Computed values

AgBrCl (P-1), wavelength: 633, thickness: 10
functional: DFT-r2SCAN
CIELAB b*: 8
chroma C*: 9
integrated solar absorptance A_sol of an optically flat surface: 63 %
daylight transmittance at a film thickness of 10 nm: 68 %
width of the spectral range with hyperbolic behavior: 1.36 eV
reflectivity difference ΔR between polarisations at λ = 633 nm: 50 points

BaPt2Bi2 (I4/mmm), wavelength: 633, thickness: 10
functional: DFT-PBEsol
CIELAB b*: 11
chroma C*: 11
integrated solar absorptance A_sol of an optically flat surface: 47 %
daylight transmittance at a film thickness of 10 nm: 28 %
width of the spectral range with hyperbolic behavior: 0.00 eV
reflectivity difference ΔR between polarisations at λ = 633 nm: 12 points

RaAu intermetallic (Pm-3m), wavelength: 633, thickness: 10
functional: DFT-PBEsol
CIELAB b*: 33
chroma C*: 33
integrated solar absorptance A_sol of an optically flat surface: 47 %
daylight transmittance at a film thickness of 10 nm: 55 %
width of the spectral range with hyperbolic behavior: 0.00 eV
reflectivity difference ΔR between polarisations at λ = 633 nm: 0 points

zinc hafnium nitride ZnHf2N3 (R3m), wavelength: 633, thickness: 10
functional: DFT-PBEsol
CIELAB b*: 2
chroma C*: 11
integrated solar absorptance A_sol of an optically flat surface: 58 %
daylight transmittance at a film thickness of 10 nm: 35 %
width of the spectral range with hyperbolic behavior: 0.88 eV
reflectivity difference ΔR between polarisations at λ = 633 nm: 26 points

LuY2C6 (I4/mmm), wavelength: 633, thickness: 10
functional: DFT-PBE
CIELAB b*: 32
chroma C*: 34
integrated solar absorptance A_sol of an optically flat surface: 15 %
visible light transmittance of a 10 nm thick film: 85 %
width of the spectral range with hyperbolic behavior: 0.20 eV

titanium cadmium carbide Ti2CdC (P63/mmc), wavelength: 800, thickness: 10
functional: DFT-PBEsol
CIELAB b*: -4
chroma C*: 4
integrated solar absorptance A_sol of an optically flat surface: 47 %
daylight transmittance at a film thickness of 10 nm: 33 %
width of the spectral range with hyperbolic behavior: 0.00 eV
reflectivity difference ΔR between polarisations at λ = 800 nm: 0 points

PdTe3Se2 (P-3m1), wavelength: 633, thickness: 10
functional: DFT-r2SCAN
CIELAB b*: 2
chroma C*: 2
integrated solar absorptance A_sol of an optically flat surface: 24 %
daylight transmittance at a film thickness of 10 nm: 15 %
width of the spectral range with hyperbolic behavior: 0.00 eV
reflectivity difference ΔR between polarisations at λ = 633 nm: 2 points

barium magnesium cobalt hydride BaMg2CoH8 (Pmmm), wavelength: 633, thickness: 10
functional: DFT-r2SCAN
CIELAB b*: 3
chroma C*: 7
integrated solar absorptance A_sol of an optically flat surface: 61 %
daylight transmittance at a film thickness of 10 nm: 89 %
width of the spectral range with hyperbolic behavior: 0.28 eV
reflectivity difference ΔR between polarisations at λ = 633 nm: 12 points